Formula; Symmetry; Case; Theory; Remark; Result
third transition state in the aqueous cleavage of the Ge-N bond of GeF3-NHGe(OH)3 (a cluster model of the oxidised surface of a nitride of Ge) by H3PO4; -; "3 further explicit waters, etchant at 1 mol/L, associative path; at this point: Ge-O forms"; ωB97M-V/SMD//B3LYP-D4; -; "WBI of the Ge–N bond to the leaving group 0.52; net atomic charge of the germanium centre from intrinsic atomic orbitals 1.87 e; IAO atomic charge on the departing N atom -0.89 e; Wiberg bond order of the Ge–O bond being formed 0.04"
GaN; -; (Be_Ga + V_Ga) complex, charge -2, spin 1, about C1 symmetry, nucleus: Ga with 4 N at 1.92 to 1.97 Å, 1.92 Å from the atom with the most spin; r2SCAN on HSE06 geometries; the sign means little, as η is near 1; ⁶⁹Ga nuclear quadrupole coupling eQV_zz/h -14.1 MHz
N-vacancy–2H complex near the interface of a Si3N4 overlayer on the polar GaN faces; -; 1.4 Å deep in GaN, interface 1, Ga-face (0001) GaN/Si3N4; DFT-HSE06; "one site in one model; the passivant doesn't stay bonded at the defect; its depth differs with its charge; not checked against measurements"; "E_b relative to 2 free H atoms (positive if bound), at fixed charge q = +3 7.35 eV; E_b relative to 2 free H atoms (positive if bound), at fixed charge q = +2 5.73 eV; binding energy relative to 2 free H atoms (positive if bound), Fermi level at the VBM of GaN 7.35 eV; energy gained on binding 2 isolated hydrogen atoms, Fermi level at mid-gap of GaN 5.03 eV"
C; Fd-3m, No. 227; (B_C + O_C) complex, charge -2, spin 1/2, about C1 symmetry, nucleus: B with 1 O at 1.44 Å and 3 C at 1.57 to 1.61 Å, part of the defect, 2.77 Å from the atom with the most spin; PBEsol on HSE06 geometries; -; "¹¹B Fermi contact term A_iso -1.67 MHz; dipolar hyperfine coupling T of ¹¹B (A∥ = a_iso + 2T) 0.96 MHz; nuclear quadrupole coupling constant of ¹¹B 1.62 MHz; net spin within the atom's Voronoi cell 0.000 electrons"